Simulation summary

crystal  case  theory  remark  average length of the stretching bonds [Å]  Cartesian interatomic force constant along the bond [eV/Å²]
hydroxylated α-cristobalite SiO2(101) (single silanols, 4.9 OH/nm²)  band of the O-H stretch of OH bonded to Al (one mode per cell) at the reacting site after the step Al-O-H* + HfCl4 → Al-O-HfCl3* + HCl (earlier: AlMe3 monomer binds at O-H and loses Me as CH4, then H2O replaces the grafted group's Me with OH, releasing CH4 (twice)), 1.6 nm² cell  r2SCAN+rVV10  the product may have lower forms  0.957  52.0